Computed values

Q: What does PBEsol give for monoclinic Ca₂Fe₂N₃ [C2/m, #12] (under uniaxial strain of -2.4% in the [010] direction, other dimensions fixed)?
A: The electronic density of states near the Fermi level (within about 0.2 eV) is 0.579 states/eV per atom, the energy difference ΔE with respect to the unstrained lattice is 4.614 meV atom⁻¹ and the uniaxial stress (+ tensile, − compressive) is -5.043 GPa.

Task: estimate the LDA result for Li7Ni3 [C2/m] (on the lattice of Pd7Ni3).
Answer: electronic density of states near the Fermi level (within about 0.2 eV) 0.501 states/eV per atom

Task: estimate the MS2 result for rhombohedral CoRuSb₂Ti₂ [R3m, #160].
Answer: electronic density of states near the Fermi level (within about 0.2 eV) 0.885 states/eV per atom

Q: What does vdW-DF give for hexagonal CoIrTa [P6₃/mmc, #194]?
A: The electronic density of states near the Fermi level (within about 0.2 eV) is 0.737 states/eV per atom.

Q: What does HSE06 give for Sc4SnSe3 [Cmmm]?
A: The electronic density of states near the Fermi level (within about 0.2 eV) is 0.307 states/eV per atom.

Task: estimate the OFR2 result for trigonal CoRu₇W₂ [P3m1, #156].
Answer: electronic density of states near the Fermi level (within about 0.2 eV) 0.914 states/eV per atom, spin polarization P close to the Fermi level -2.31 % and highest spin magnetic moment among all atomic sites 0.946 μB

Task: estimate the r2SCAN result for Sc2WMo [P4mm].
Answer: electronic density of states near the Fermi level (within about 0.2 eV) 0.715 states/eV per atom and Fermi velocity averaged over the Fermi surface 3.411 10⁵ m/s

Q: What does SOGGA give for Ti8Sn [I4/mmm]?
A: The electronic density of states near the Fermi level (within about 0.2 eV) is 1.277 states/eV per atom.